First-principles data

Within optB88-vdW//rev-vdW-DF2, CH2CHCH adsorbed on the Si-terminated Mo5Si3(110) surface (remark: the same calculation in rev-vdW-DF2 missed its lab check) is found to have an E_f (vs. CH4(g), H2(g)) of 2.54 eV.
cyclo[SiSiSi] adsorbed on Mo(321) was studied in optB88-vdW//rev-vdW-DF2 (remark: the same calculation in rev-vdW-DF2 missed its lab check; an adsorbate's atoms are at most weakly bonded to each other), where its E_f (vs. SiH4(g), H2(g)) equals -3.14 eV.